Crystal, System, Method, Remark, Binding energy to the surface (negative if bound) [eV]
SiH4 adsorbed on Ru(0001) precovered with 1 ML H in fcc hollows, "undissociated, 0.99 molecules/nm²", r2SCAN+rVV10, not checked against measurements, -0.22
"Si2Cl6 adsorbed on Si(111), with one H on each top Si atom", "coverage 0.87 per nm², intact", RPBE-D3//r2SCAN+rVV10, not checked against measurements, -0.35